First-principles data

* SnHg₄SeTe₄ (space group Imm2, #44): r2SCAN density 6.949 g/cm³, mean distance to the nearest neighbour 2.809 Å, lattice constant a 4.678 Å, lattice constant b 23.23 Å, lattice constant c 6.641 Å, mean distance from the Sn site to its 4 nearest neighbours 2.990 Å
* Ni₁₂InSi₃ (space group P4/mmm, #123): SevenNet-0 (machine-learned potential) bulk modulus 188 GPa
* Sc₂MnTeO₈ (space group Cmmm, #65), moments aligned ferromagnetically: HSE06 largest spin moment on one atom 3.010 μB, median energy of the optical transitions 7.892 eV
* C₁₈H₄F₄N₄Te₄ (space group P1̄, #2): r2SCAN+D4 (remark: doubtful) static permittivity 5.0